DFT results

Calculations on an extra Zn atom in amorphous Zr41Si11N48 (relaxed from the largest voids, mean over sites) with r2SCAN meta-GGA (remark: a learned potential made the glass) yield a Bader partial charge of zinc at rest, not at the saddle point of 0.31 e, a Zn Bader volume at the local minimum of 15.1 Å^3, a magnetic moment on Zn at its relaxed site of 0 Bohr magnetons and a shortest interatomic distance from Zn after relaxation of 1.99 Å. Calculations on S on N's site next to Zn on Ga's site in wurtzite GaN [P63mc] (charge 0, atom: Zn with 3 N at 1.97 Å and 1 S at 2.27 Å, part of the defect) with r2SCAN meta-GGA yield a ground-state partial charge on zinc from Bader analysis of 1.05 e.